Ti$_{2}$ZnN (Cmcm) | DFT-r2SCAN | magnetic moment per atom: 0.00 Bohr magnetons per atom
sinoite (disilicon dinitride oxide) | DFT-HSE06 | magnetic moment per atom: 0.00 Bohr magnetons per atom